Calculated properties

| crystal | symmetry | system | functional | work function φ [eV] |
|---|---|---|---|---|
| Cu5In | P-62m | (10-10) surface, 4.0 Å film | LDA | 4.52 |
| Cd2SnS2Se | P3m1 | (11-20) surface, 5.9 Å film | r2SCAN+D3(BJ) | 4.43 |
| Sr3Al2Si2 | Immm, #71 | (010) face, 9.5 Å thick layer | PBEsol | 3.21 |
| Y2Rh2Zn | C2/c | (100) surface, 9.5 Å film | r2SCAN+rVV10 | 3.37 |
| Au2Pd3Sn2 | C2/m | (001) surface, 19.6 Å film | r2SCAN | 4.56 |
| Hf6AgSb2 | - | film with its surfaces parallel to the (10-10) planes, ca. 13 Å thick, in the ordered crystal's own setting, outermost Hf sites occupied by Zr | SCAN+rVV10 | 4.04 |
| WCo3Al2 | P4/mmm | (110) surface, 5.8 Å film | optPBE-vdW | 4.87 |
| Nb5Se4 | I4/m, #87 | (110) face, 20.9 Å thick layer | r2SCAN | 3.74 |
| Ni2AuSn4 | R-3m | (10-11) surface, 10.9 Å film | SG4 | 4.22 |
| Ti3Ta | Imm2 | (100) surface, 8.4 Å film | r2SCAN+D3(BJ)-ATM+SOC | 3.44 |
| Nb6MoCr | I4/mmm, #139 | (100) face, 11.3 Å thick layer | PBEsol | 4.53 |
| Y2Mo2Ge2C | C2/m, #12 | (100) face, 9.2 Å thick layer | PBEsol | 3.58 |